Simulation summary

1. BaCu intermetallic (P6₃/mmc, no. 194): r2SCAN+rVV10 width of the hyperbolic region 0.00 eV, interband ε2 averaged over 800–2500 nm 27
2. Hf5O2N5 (Cm): r2SCAN meta-GGA width of the hyperbolic region 0.82 eV, interband ε2 averaged over 800–2500 nm 3.3
3. Ba10As4O3 (I4/mmm): r2SCAN+rVV10 width of the hyperbolic region 0.00 eV, interband ε2 averaged over 800–2500 nm 5.5
4. Ca₆Ga₅Al intermetallic (Cmmm, no. 65): r2SCAN meta-GGA width of the hyperbolic region 0.00 eV, interband ε2 averaged over 800–2500 nm 13
5. Fe₂ZnC (iron zinc carbide) (R3m, no. 160): r2SCAN meta-GGA width of the hyperbolic region 0.00 eV, interband ε2 averaged over 800–2500 nm 20
6. LaYCu2Ge2 (P-3m1): r2SCAN meta-GGA width of the hyperbolic region 0.00 eV, interband ε2 averaged over 800–2500 nm 24
7. Pt₃AgB (platinum silver boride) (C2/m, no. 12): r2SCAN meta-GGA width of the hyperbolic region 0.00 eV, interband ε2 averaged over 800–2500 nm 40
8. LuPbH (lutetium lead hydride) (P6̄m2, no. 187): r2SCAN meta-GGA width of the hyperbolic region 0.63 eV, interband ε2 averaged over 800–2500 nm 2.0
9. Y₆Ir₅Au intermetallic (Immm, no. 71): r2SCAN meta-GGA width of the hyperbolic region 0.00 eV, interband ε2 averaged over 800–2500 nm 40
10. NiAs (nickel arsenide) (P6̄m2, no. 187): r2SCAN meta-GGA width of the hyperbolic region 0.00 eV, interband ε2 averaged over 800–2500 nm 51
11. La3Pt4Ge2 (C2/m): r2SCAN meta-GGA width of the hyperbolic region 0.00 eV, interband ε2 averaged over 800–2500 nm 40
12. PtSeCl (P42/mmc): r2SCAN meta-GGA width of the hyperbolic region 2.56 eV, interband ε2 averaged over 800–2500 nm 0.65
13. CaAg₂Ga intermetallic (Pnma, no. 62): r2SCAN meta-GGA width of the hyperbolic region 0.00 eV, interband ε2 averaged over 800–2500 nm 42
14. Ag₃ZnGa₇ intermetallic (C2/m, no. 12): r2SCAN meta-GGA width of the hyperbolic region 0.00 eV, interband ε2 averaged over 800–2500 nm 73
15. SrAgAl intermetallic (Pnma, no. 62): r2SCAN meta-GGA width of the hyperbolic region 0.00 eV, interband ε2 averaged over 800–2500 nm 38
16. Sc₂CuSn₆ intermetallic (Cmmm, no. 65): r2SCAN meta-GGA width of the hyperbolic region 0.00 eV, interband ε2 averaged over 800–2500 nm 57
17. MgAuZn₂ intermetallic (Cmcm, no. 63): r2SCAN meta-GGA width of the hyperbolic region 0.00 eV, interband ε2 averaged over 800–2500 nm 49
18. Ba₂Pt₄Zn₃Sn intermetallic (P4̄m2, no. 115): r2SCAN meta-GGA width of the hyperbolic region 0.00 eV, interband ε2 averaged over 800–2500 nm 29
19. Sr2RhPt3Ga4 (P-4m2): r2SCAN meta-GGA width of the hyperbolic region 0.00 eV, interband ε2 averaged over 800–2500 nm 47
20. Ca₂YPt₄Ga₃ intermetallic (P4̄m2, no. 115): r2SCAN meta-GGA width of the hyperbolic region 0.00 eV, interband ε2 averaged over 800–2500 nm 41
21. BaLaCoO₄ (barium lanthanum cobalt oxide) (Cm, no. 8): r2SCAN+U width of the hyperbolic region 0.47 eV, interband ε2 averaged over 800–2500 nm 3.4
22. RuCuZn (P4/nmm): r2SCAN meta-GGA width of the hyperbolic region 0.00 eV, interband ε2 averaged over 800–2500 nm 39
23. SrCaNi3 (P3m1): r2SCAN+rVV10 width of the hyperbolic region 0.00 eV, interband ε2 averaged over 800–2500 nm 32
24. Mg₃Pd₂Zn intermetallic (P4/mmm, no. 123): r2SCAN meta-GGA width of the hyperbolic region 0.00 eV, interband ε2 averaged over 800–2500 nm 37
25. Sc₄CoPt₃ intermetallic (I4/mmm, no. 139): r2SCAN meta-GGA width of the hyperbolic region 0.00 eV, interband ε2 averaged over 800–2500 nm 29
26. Sr2Pt3Zn6 (P-62m): r2SCAN meta-GGA width of the hyperbolic region 0.00 eV, interband ε2 averaged over 800–2500 nm 38
27. HfCoBC (P4/nmm): r2SCAN meta-GGA width of the hyperbolic region 0.00 eV, interband ε2 averaged over 800–2500 nm 31
28. La2YS3 (P-3m1): r2SCAN meta-GGA width of the hyperbolic region 0.00 eV, interband ε2 averaged over 800–2500 nm 5.0
29. LaMg₁₀Ag₂ intermetallic (Fmmm, no. 69): r2SCAN meta-GGA width of the hyperbolic region 0.00 eV, interband ε2 averaged over 800–2500 nm 54
30. Sc₂Pd₃Zn₂ intermetallic (C2/m, no. 12): r2SCAN meta-GGA width of the hyperbolic region 0.00 eV, interband ε2 averaged over 800–2500 nm 34
31. Mg3AgAu2 (P-3m1): r2SCAN meta-GGA width of the hyperbolic region 0.00 eV, interband ε2 averaged over 800–2500 nm 27
32. Ba3Ag4Al7 (C2/m): r2SCAN meta-GGA width of the hyperbolic region 0.00 eV, interband ε2 averaged over 800–2500 nm 37